Calculated properties

With r²SCAN with HSE06 band edges, we obtain for K on Ba's site in BaAgSF (P4/nmm) (in the growth that favours it most) a midgap formation energy of -0.16 eV.
With r²SCAN with HSE06 band edges, we obtain for the point defect Al_Nb in Sr₄AlNbO₈ (P2₁/c) (Δμ at the growth limit of lowest defect ΔHf) (remark: further charges may be stable) a midgap formation energy of 0.23 eV.
Calculations on Mg-site Sm in tetragonal Mg2TiO4 (P4122) (4c site at fractional coordinates (0.25, 0.25, 0.38), growth optimized for forming this defect) with r²SCAN with HSE06 band edges (remark: further charges may be stable) yield a midgap formation energy of -0.36 eV.
Calculations on O vacancy in Ba2GaNbO6 (Fm-3m) (in the growth that favours it most) with r²SCAN with HSE06 band edges yield a midgap formation energy of 0.03 eV.
Calculations on the point defect Nb_Ce in ceria (CeO₂) (Δμ at the growth limit of lowest defect ΔHf) with r²SCAN with HSE06 band edges (remark: further charges may be stable) yield a midgap formation energy of -0.10 eV.
With r²SCAN with HSE06 band edges, we obtain for Mo on V's site in BiMgVO5 (P21/c) (in the growth that favours it most) (remark: further charges may be stable) a midgap formation energy of -0.24 eV.
Calculations on interstitial F in BaAlF5 (P21/c) (in the growth that favours it most) with r²SCAN with HSE06 band edges yield a midgap formation energy of -0.20 eV.
With r²SCAN with HSE06 band edges, we obtain for the point defect Sn_Bi in Cs₅BiMo₄O₁₆ (C2/c) (Δμ at the growth limit of lowest defect ΔHf) a midgap formation energy of -0.11 eV.
Calculations on the point defect Mg_In in CuInW₂O₈ (C2/c) (Δμ at the growth limit of lowest defect ΔHf) with r²SCAN with HSE06 band edges yield a midgap formation energy of -0.26 eV.
With r²SCAN with HSE06 band edges, we obtain for W on Nb's site in Ba2InNbO6 (Fm-3m) (in the growth that favours it most) a midgap formation energy of -0.84 eV.
With r²SCAN with HSE06 band edges, we obtain for Cl on O's site in LuTaO4 (I41/a) (in the growth that favours it most) (remark: further charges may be stable) a midgap formation energy of 1.34 eV.
With r²SCAN with HSE06 band edges, we obtain for the point defect Hᵢ in zinc-blende ZnO (Δμ at the growth limit of lowest defect ΔHf) a midgap formation energy of 0.47 eV.
With r²SCAN+rVV10 with HSE06 band edges, we obtain for the point defect Pb_Bi in tetragonal bismuth oxychloride (P4/nmm) (Δμ at the growth limit of lowest defect ΔHf) a midgap formation energy of 0.20 eV.
Calculations on the point defect Al_Zn in lithium niobate-type zinc metagermanate (Δμ at the growth limit of lowest defect ΔHf) with r²SCAN with HSE06 band edges (remark: further charges may be stable) yield a midgap formation energy of -0.87 eV.
With r²SCAN with HSE06 band edges, we obtain for Pr on Ba's site in BaHf2O5 (C2/m) (site 4i at 0.15 0 0.5, in the growth that favours it most) (remark: further charges may be stable) a midgap formation energy of -1.40 eV.
Calculations on the point defect La_Ca in CaTa₂O(P₄O₁₃)(P₂O₇) (C2/m) (Δμ at the growth limit of lowest defect ΔHf) with r²SCAN with HSE06 band edges (remark: further charges may be stable) yield a midgap formation energy of -0.64 eV.
With r²SCAN with HSE06 band edges, we obtain for the point defect W_Sb in BiSb₃O₉ (P2₁/m) (Wyckoff 2a, (x, y, z) = (0, 0, 0), μi fixed by the compound's decomposition products) (remark: further charges may be stable) a midgap formation energy of -0.20 eV.
Calculations on B on C's site in Al5C3N (P63mc) (site 2a at 0 0 0.35, in the growth that favours it most) with r²SCAN with HSE06 band edges yield a midgap formation energy of 0.13 eV.
Calculations on Al on Ti's site in Ruddlesden–Popper Sr3Ti2O7 (I4/mmm) (in the growth that favours it most) with r²SCAN with HSE06 band edges yield a midgap formation energy of -0.01 eV.
With r²SCAN with HSE06 band edges, we obtain for the point defect Ti_Nb in scheelite lutetium niobate (Δμ at the growth limit of lowest defect ΔHf) a midgap formation energy of -0.03 eV.
With r²SCAN with HSE06 band edges, we obtain for the point defect Bi_Ba in Ba₂Bi₂O₇ (Imma) (Wyckoff 4a, (x, y, z) = (0, 0, 0), μi fixed by the compound's decomposition products) (remark: further charges may be stable; Its formation energy is below zero at every Fermi level, so either the crystal takes up this defect in bulk, or a competing phase that would limit it isn't listed) a midgap formation energy of -0.97 eV.
With r²SCAN with HSE06 band edges, we obtain for the point defect Bᵢ in calcite-type indium borate (Δμ at the growth limit of lowest defect ΔHf) (remark: further charges may be stable) a midgap formation energy of 2.55 eV.
Calculations on the point defect Pb_Bi in Bi₂O₂(SeO₄) (Ccce) (in equilibrium with the competing phases the host would decompose into) with r²SCAN with HSE06 band edges (remark: further charges may be stable) yield a midgap formation energy of 0.50 eV.
With r²SCAN+rVV10 with HSE06 band edges, we obtain for the point defect Hgᵢ in MgHg₂Se₃ (Imm2) (Δμ at the growth limit of lowest defect ΔHf) (remark: further charges may be stable) a midgap formation energy of 0.32 eV.
Calculations on Pr on Ba's site in BaPr2Sc2O7 (P42/mnm) (in the growth that favours it most) with r²SCAN with HSE06 band edges (remark: further charges may be stable) yield a midgap formation energy of -0.94 eV.
With r²SCAN with HSE06 band edges, we obtain for interstitial Cu in Ag2O3 (Fdd2) (in equilibrium with the phases into which the crystal would decompose) a midgap formation energy of 0.42 eV.
Calculations on Eu on Ca's site in Li4Ca2MgSi2N6 (C2/m) (in the growth that favours it most) with r²SCAN with HSE06 band edges yield a midgap formation energy of 0.65 eV.
With r²SCAN with HSE06 band edges, we obtain for the point defect K_Ba in Ba₃Hf₂O₇ (I4/mmm) (site 4e, (x, y, z) = (0, 0, 0.19), μ limit with the lowest defect E_form) a midgap formation energy of -0.63 eV.
With r²SCAN with HSE06 band edges, we obtain for vanadium on the Mg site in α-magnesium sulfate (Δμ at the growth limit of lowest defect ΔHf) a midgap formation energy of 0.85 eV.
With r²SCAN with HSE06 band edges, we obtain for La on Ba's site in BaTiO3 (C2221) (site 4b at 0 0.0 0.25, in the growth that favours it most) (remark: further charges may be stable) a midgap formation energy of -1.07 eV.
Calculations on the point defect F_O in Ba₈In₈O₁₉ (Cm) (4b site (0.28, 0.39, 0.22), under growth conditions most favorable to the defect) with r²SCAN with HSE06 band edges (remark: further charges may be stable) yield a midgap formation energy of 0.23 eV.
Calculations on W on Ta's site in Ta3N5 (Cmcm) (site 8f at 0 0.13 0.56, in equilibrium with the phases into which the crystal would decompose) with r²SCAN with HSE06 band edges yield a midgap formation energy of 0.09 eV.